[DFT-r2SCAN] ThOs2Si2 (space group I4/mmm): permittivity at 633 nm (ε1) = 8.5, permittivity at 633 nm (ε2) = 8.4
[DFT-r2SCAN] intermetallic ZrRuRhZn (space group Pmmm): permittivity at 633 nm (ε1) = 16, permittivity at 633 nm (ε2) = 17
[DFT-r2SCAN] intermetallic La2NiIr (space group P2_1/m): permittivity at 633 nm (ε1) = -1.0, permittivity at 633 nm (ε2) = 26
[DFT-r2SCAN] La2MgSnN (lanthanum magnesium tin nitride) (space group P4/mmm): permittivity at 633 nm (ε1) = 3.3, permittivity at 633 nm (ε2) = 16